Computed values

[WC] FePdZr2 (P4/mmm), spiral magnetic structure, 120° turn angle (remark: doubtful): largest spin moment on one atom = 0.919 μB, energy relative to the parallel start = 98.12 meV per Fe atom
[r2SCAN+SOC] BiCu2InSn (C2/m), with the lattice vectors of InAu2SnBi: calculated band gap = 0.00 eV
[r²SCAN] Hf2MoN6Nb3 (Amm2), (001)-plane biaxial strain: -3%, cell clamped out of plane: density of states within about 0.4 eV of the Fermi level = 0.320 states/eV per atom, energy relative to the unstrained cell = 49.99 meV/atom, mean in-plane stress, positive in tension = -26.20 GPa
[PET-OMat-S (machine-learned potential)] NaSr2Fe2N3 (Cc): bulk modulus = 58 GPa
[PET-MAD-S 1.6+D3(BJ) (machine-learned potential)] SSe4TeW3 (Cm), pressure: 1 GPa: volume = 20.4 Å³ per atom
[HSE] Mo4NbRu (Cmmm): bulk modulus = 273 GPa
[r²SCAN] MoNb2TaW12 (Fmmm), pressure: 4 GPa: calculated band gap = 0.00 eV
[HSE06+D3] AsBrC (R3m): calculated band gap = 3.99 eV
[r²SCAN] F6MoNa2 (P-31m), (10-10)-plane biaxial strain: +1.5%, cell clamped out of plane: largest spin moment on one atom = 1.721 μB, energy relative to the unstrained cell = -19.11 meV/atom, mean in-plane stress, positive in tension = 1.246 GPa
[DFT-LDA] AuCoS2 (R-3m): calculated smallest direct gap = 0.892 eV
[r²SCAN] AlCo3 (P4/mmm) (remark: doubtful): mean Fermi velocity = 4.872 10⁵ m/s
[SevenNet-l3i5 (machine-learned potential)] CuGeO5Sn (C2/c): volume = 12.5 Å³ per atom